Computed values

According to r²SCAN+rVV10, the reaction In-O + NH3 → In-NH2 + H-O of one molecule with one In-O bond in amorphous InGaZnO4 (at one 2.09 Å bond picked for a low transition state, with the attacked In bonded to 5 O, and the leaving O to 1 Zn and 2 In at angles of 93° and 132° to the bond, at the transition state) (remark: a learned potential made the glass; other bonds change too; a higher saddle may lie on the way) has a distance from the attacked In to the leaving O of 4.36 Å, a distance from the attacked In to the molecule's N of 2.07 Å, a distance from the molecule's N to the transferred H of 1.33 Å and a distance from the leaving O to the transferred H of 1.14 Å. At the harmonic transition-state theory on RPBE//rev-vdW-DF2 level, the elementary step AlCl2I* → AlCl2* + I* on D0₂₃-type ZrAl3(110) with Al termination (remark: the saddle is mainly another motion than the bond's breaking) shows a log10 of the forward rate constant in s⁻¹ (200 °C) of 12.3, a log10 of the forward rate constant in s⁻¹ (300 °C) of 12.3, a log10 of the forward rate constant in s⁻¹ (400 °C) of 12.3, a log10 of the backward rate constant in s⁻¹ (300 °C, per site at unit coverages) of 9.6 and a log10 of the reaction probability per collision from the gas (300 °C) of 0.0. According to r²SCAN with half a core hole, an O atom (neighbours Ga at 1.78 Å (which has 5 O), Ga at 1.78 Å (4 O); 3.88 Å from the defect) at an O vacancy (charge 0; the missing O was bonded to 2 In and 2 Ga; nearest metals Ga at 1.0 Å, Ga at 2.2 Å, In at 2.2 Å, In at 2.8 Å and Ga at 3.2 Å) in amorphous ternary oxide containing indium and gallium in a mole ratio of 1 to 5 (broadened by 1 eV, energy scale aligned to the experimental peak of ZnO) (remark: such values missed their lab check; a learned potential made the glass) has an onset of the O K-edge absorption (where the cross-section reaches 0.25 Mb) of 532.13 eV, a centroid of the O K-edge absorption (over 528 to 548 eV) of 538.86 eV, a peak energy of the O K-edge absorption (1st of 3 peaks) of 534.4 eV, a peak energy of the O K-edge absorption (2nd of 3 peaks) of 537.7 eV and a peak energy of the O K-edge absorption (3rd of 3 peaks) of 544.4 eV. According to transition-state theory on r²SCAN+rVV10, the reaction O-H* + SiMe4 → O-SiMe3* + CH4 (first ligand exchange) on amorphous SiO2 with 4.1 OH per nm² (1.45 nm² cell) (remark: this method missed its lab check on barriers; one patch of a glass that a learned potential made; the reference surface relaxed to a lower form) has a log10 of the rate of crossing the barrier in s⁻¹ (from the gas at 1 Torr, per free site, 100 °C) of -11.8, a log10 of the rate of crossing the barrier in s⁻¹ (from the gas at 1 Torr, per free site, 200 °C) of -8.9, a log10 of the rate of crossing the barrier in s⁻¹ (from the gas at 1 Torr, per free site, 300 °C) of -7.0, a log10 of the rate of crossing the barrier in s⁻¹ (from the gas at 1 Torr, per free site, 400 °C) of -5.6, a log10 of the rate constant of crossing the barrier in s⁻¹ (from the adsorbed state, 100 °C) of -7.6 and a log10 of the rate constant of crossing the barrier in s⁻¹ (from the adsorbed state, 200 °C) of -3.2. At the r²SCAN+rVV10 level, the band of the Hf-N stretch of N bonded to two C and Hf (mixed with the torsion of CH3 bonded to N; the lower in wavenumber of 2 such; one mode per cell) at the reacting site after the step Hf(NMe2)4 → Hf(NMe2)3* + NMe2* on Ru(0001), with a quarter layer of O in hcp hollows (2×2) (1.0 nm² cell) (remark: the product may have lower forms) shows a mean length of the stretching bonds of 2.064 Å, a Cartesian force constant between the bond's two atoms (along the bond) of 14.2 eV/Å² and a share of the named motion in the band of 34 %. According to r2SCAN, the recoil ejection of O from the surface of unpassivated a-HfO2 (1.19 nm² slab at 0 K, O launched along the outward normal from 1.21 Å below the top atom, 3 bonds to substrate Hf) (remark: a learned potential made the glass) has a mean length of its O-Hf bonds to the surface (before the kick) of 2.19 Å, a Bader charge of the kicked O (before the kick) of -1.28 e and a mean Bader charge of the Hf bonded to it (before the kick) of 2.60 e. At the r2SCAN level, a regular Si-Si bond with added H and OH near the interface of SiO2 on Si(001) (model 3) (1.6 Å deep in Si, measured from interface 1) (remark: one site in one model; its depth differs with its charge; this method missed its lab check) shows a O-H bond length (charge state 0) of 0.972 Å, a harmonic O-H stretch wavenumber (charge state 0) of 3504 cm-1, an anharmonic O-H stretch wavenumber (charge state 0) of 3230 cm-1, a harmonic O-D stretch wavenumber (charge state 0) of 2551 cm-1 and an anharmonic O-D stretch wavenumber (charge state 0) of 2406 cm-1. According to HSE06 ΔSCF on r²SCAN+rVV10 geometries, an F atom (bonded to Si of the surface; F-surface Si 1.58 Å; one of 2 alike) of the adsorbed product of the step WF5* → WF4* + F* (earlier: WF6 dissociates at its bond to F) on bare (0001)-oriented β-Si3N4 surface (adsorbate coverage of 0.67 per nm²) (remark: not checked against measurements; the surface is metastable, as it has a lower form; the product may have lower forms) has a core-level F 1s binding-energy shift (relative to F bonded to W in gaseous WF6) of -1.95 eV. According to LAK on r²SCAN geometries, a Zn atom (bonded to 4 O at 1.96 to 2.12 Å) (the lower in coupling of 2 such) in amorphous ternary oxide containing gallium and zinc in a mole ratio of 1 to 5 (no defects, quench #4) (remark: such values missed their lab check; a learned potential made the glass) has a quadrupole coupling C_Q of ⁶⁷Zn of 22.4 MHz. According to r2SCAN, the Sr(In) defect in ZB indium(III) phosphide (net charge -1 e) has a distance from Sr to P (the 4 nearest P) of 2.85 Å and a stretching force constant between Sr and P (the 4 nearest P) of 5.0 eV/Å². At the PBE0-D3(BJ)/SMD//B3LYP-D4 level, the aqueous Sn(OH)F2-OSn(OH)3 + OH⁻ reaction (Sn–O cleavage, SnO2 cluster model) (3 more waters included explicitly, 1 mol dm⁻³ etchant, proceeds by hydrolysis) (remark: this method missed its lab check; the change with temperature is unreliable; the metal has fewer neighbors than in many solids, so may react far more easily than its film; the metal may hold too few waters; ωB97M-V's barriers on metals are below measured ones; forms with a further bridge, which can be much lower, were left out) shows a log10 of the Eyring rate per bond in s⁻¹ (80 °C, 1 mol/L of etchant) of 5.2. According to r2SCAN, Bi on Si's site next to S on Si's site in diamond cubic Si (Fd-3m) (in its lowest form at each charge) has a lowest principal value of the elastic dipole (positive if it expands the crystal) (charge +1, Fermi level at the valence band top) of 4.0 eV, a middle principal value of the elastic dipole (positive if it expands the crystal) (charge +1, Fermi level at the valence band top) of 4.0 eV and a highest principal value of the elastic dipole (positive if it expands the crystal) (charge +1, Fermi level at the valence band top) of 16.6 eV. According to harmonic transition-state theory on RPBE//rev-vdW-DF2, the reaction SiHCl3* → SiCl3* + H* on Si-terminated tetragonal WSi2(112) precovered with 4.8 CH3 per nm² (supercell area of 1.24 nm²) (remark: the layer rearranges into a higher form than its reference, and a lower one may exist; may be too fast, as any rise to the separated fragments isn't counted) has a log10 of the reaction probability per collision from the gas (300 °C, if the layer doesn't block it) of -26.3. At the r²SCAN+rVV10 level, the reaction N2H4(g) → NH2* + NH2* (dissociative adsorption; NH2 goes to the N atom and NH2 to the In atom) at two bonded surface atoms (bare In and bare N) on clean InN (10-10) (1.61 nm² supercell) shows a zero-point correction to the activation barrier (from the adsorbed state) of -0.20 eV, a zero-point correction to the transition-state energy (relative to the separated reactants) of -0.13 eV, a zero-point correction to the adsorption energy before reaction of 0.06 eV and a zero-point correction to the reaction energy (from the separated reactants to the product) of 0.00 eV. At the RPBE//rev-vdW-DF2 level, Rh(CH2CHCH2)(CH2CHCH) on Al/Rh-terminated RhAl(110) at an initial Al adatom coverage of 11.9 × 10¹⁴ cm⁻² (supercell area of 1.01 nm²) (remark: the same calculation in rev-vdW-DF2 missed its lab check on clean surfaces) shows a formation energy (against Rh(s), CH4(g) and H2(g)) of 6.55 eV and a change in adsorption energy from the clean surface (positive if weaker) of -0.38 eV. According to optB88-vdW//rev-vdW-DF2, CH3CH2O adsorbed on the (111) face of iridium already covered with 1.9 cyclopentadienyl ligands per square nanometer (supercell area of 1.61 nm²) (remark: the same calculation in rev-vdW-DF2 missed its lab check on clean surfaces; the layer has a lower arrangement that the search missed) has a formation energy (against CH4(g), H2O(g) and H2(g)) of 1.43 eV. At the RPBE//rev-vdW-DF2 level, the dissociation of adsorbed CH3CH(CH3)NC(CH)NCH(CH3)CH3 into adsorbed CH3CH(CH3)NC(C)NCH(CH3)CH3 and H on the Co/Si-terminated CoSi2(110) surface (remark: not checked against measurements) shows a reaction energy (each species adsorbed separately) of -0.03 eV. At the optB88-vdW//rev-vdW-DF2 level, the reaction SiH3CH3* → CH3* + SiH3* on Si-terminated tetragonal MoSi2(112) precovered with 16.9 Si per nm² (1.24 nm² cell) (remark: the same calculation in rev-vdW-DF2 missed its lab check on clean surfaces' barriers; the layer has a lower arrangement that the search missed; the surface itself rearranges; counts from the reactant's rearranged layer; the top may be too high, as its layer is in a higher form than the reactant's) shows an energy of the transition state relative to the gas-phase reactant of 1.13 eV. According to LAK ΔSCF on r²SCAN geometries, an O atom (of a hydroxyl; neighbours Ga at 1.87 Å (which has 4 O), Zn at 2.10 Å (4 O); H at 0.961 Å; 0.96 Å from the defect) at interstitial H (charge -1; as a hydroxyl; nearest metals Ga at 2.4 Å, Ga at 2.6 Å, Zn at 2.7 Å, Ga at 2.8 Å and Ga at 2.8 Å) in amorphous ternary oxide containing gallium and zinc in a mole ratio of 1 to 1 (remark: a learned potential made the glass; metals trap two of the electrons; without the cell's charged background, about 0.2 eV higher per unit of positive charge) has a core-level O 1s binding-energy shift (relative to its element's mean in the defect-free film) of 1.52 eV. According to DD-RSH-CAM, the Sc(Si) defect in zincblende GeSi (F-43m) (remark: this charge state isn't settled) has a distance from the Sc atom to its nearest neighbour, Ge (charge +1) of 2.61 Å, a displacement of the Sc atom from the lattice site (charge +1) of 0.95 Å, a distance from the Sc atom to its nearest neighbour, Ge (charge 0) of 2.59 Å, a displacement of the Sc atom from the lattice site (charge 0) of 0.63 Å, a distance from the Sc atom to its nearest neighbour, Ge (charge -1) of 2.54 Å and a displacement of the Sc atom from the lattice site (charge -1) of 0.28 Å. According to HSE06 on r²SCAN geometries, a Zn atom (bonded to 4 O; 3.20 Å from the defect) at an O vacancy (charge 0; the missing O was bonded to 2 In and 1 Zn; nearest metals Zn at 1.2 Å, In at 1.9 Å, In at 2.1 Å, Zn at 3.2 Å and Zn at 3.4 Å) in amorphous ternary oxide containing indium and zinc in a mole ratio of 1 to 3 (remark: such values missed their lab check; a learned potential made the glass) has a quadrupole coupling C_Q of ⁶⁷Zn of -26.7 MHz. According to r²SCAN+rVV10, the ligand transfer F* + HCl → Cl* + HF, which hands Cl to a top Hf atom (originally bonded to 6 F) on HfF4(-111) (1.78 nm² cell) has a Bader charge of the reacting Hf atom at the transition state of 2.87 e, a Bader charge of the reacting F atom at the transition state of -0.70 e, a Bader charge of the reacting H atom at the transition state of 0.54 e and a Bader charge of the reacting Cl atom at the transition state of -0.51 e. At the RPBE level, interstitial B at the coincidence interface of Si-terminated NiSi2(111) with Ta-terminated WC-type TaN(0001) (one solute atom per 0.88 nm², matched at 7:12 surface cells, rotated by 10.9°, TaN strained by -1% and -1%) (remark: the same calculation in r2SCAN missed its lab check; an idealized interface, with no sites tried inside the TaN; the fracture surfaces are metastable; the conductor would break within itself first; a host atom has crossed to the other face) shows a Rice-Wang change in the work of separation per solute atom (negative if embrittling) (solute on the TaN fracture surface) of -0.76 eV. At the r²SCAN+rVV10 level, Ba/Ta co-doped orthorhombic Pbcn HfO2 with 6.25% Ba and 12.5% Ta on the cation sites (fully relaxed, single Hf26Ta4Ba2O64 SQS) shows a mean Bader charge of Ta of 3.04 e, a mean Bader charge of Hf of 2.73 e, a mean Bader charge of Ba of 1.57 e and a mean Bader charge of O of -1.35 e. At the r2SCAN level, the Ta-P pair (Ta on Cu's site and P on Cu's site) in Cu (Fm-3m) (108-site supercell, 4.46 Å apart, on lattice sites 4.37 Å apart, sharing 2 host neighbours) (remark: this method missed its lab check on indium's pairs in Cu and Ag) shows a binding energy (positive if they attract) of 0.033 eV. At the B3LYP-D4/C-PCM level, IM2 in aqueous acid hydrolysis (H3O⁺) of the Si–N bond of the silicon nitride model cluster SiF3–NHSiH3 (6 further explicit waters, etchant at 1 mol/L, associative path; at this point: adduct) shows a Si-N distance (bond to the leaving group) of 1.736 Å, a Si-O distance (new bond) of 1.690 Å and an angle between the new bond and the bond to the leaving group of 125 degrees. At the PW6B95-D3(BJ)//ωB97X-D3(BJ) level, the product complex of the gas-phase ligand exchange PtH(MeCp)(CH3)2 + AlH3 → PtH2(MeCp)(CH3) + AlH2(CH3) (2S+1 = 1) (remark: not checked against measurements; a run didn't converge) shows an enthalpy at 298 K relative to the separated reactants of -122.8 kJ/mol. According to HISS + transition-state theory with r²SCAN prefactors, vacant O site in amorphous In–Ga oxide (In:Ga = 1:1) (180-atom cell, configuration 4) (remark: a learned potential made the glass; not checked against measurements; corrected for the glass's own relaxation) has a log10 of the defect's diffusivity in cm²/s (charge +2, at 100 °C) of -27.8, a log10 of the defect's diffusivity in cm²/s (charge +2, at 200 °C) of -21.8 and a log10 of the defect's diffusivity in cm²/s (charge +2, at 300 °C) of -17.9. At the r2SCAN level, the asymmetric 61.9° grain boundary (1 -5 5)/(-7 -1 1) (Σ17) in A15 Mo3Si shows an excess volume per area of 0.21 Å, a shortest Si-Si distance of 2.64 Å, a shortest Si-Mo distance of 2.36 Å and a shortest Mo-Mo distance of 2.42 Å. According to r²SCAN on HSE06 geometries, the B(C)-Mg(Si) complex in 4H-silicon carbide (4H polytype, charge 0, spin 1/2, on the hexagonal site of Si and the quasi-cubic site of C, about C1 symmetry, nucleus: Si with 4 C at 1.86 to 1.89 Å, 1.86 Å from the atom with the most spin, the higher in isotropic coupling's size of 2 such) (remark: this charge is never the stable one) has a net spin on the atom (in its Voronoi cell) of 0.002 electrons. At the r2SCAN level, the N(O)-Sr(Zr) complex in monoclinic zirconium dioxide (charge +3, at a 3-fold site of O, C1 symmetry, atom: the defect's N, with 2 O, 2 Zr and 1 Sr as neighbours) shows an on-site force constant (stiffest axis, with all other atoms held) of 53.3 eV/Å², an on-site force constant (middle axis, with all other atoms held) of 45.7 eV/Å² and an on-site force constant (softest axis, with all other atoms held) of 9.53 eV/Å². At the optB88-vdW//rev-vdW-DF2 level, the reaction CH3CCHCCH2* → CH3CCHCCH* + H* on Al-terminated NiAl(100) (remark: not checked against measurements) shows a reaction energy (each species adsorbed separately) of -0.01 eV.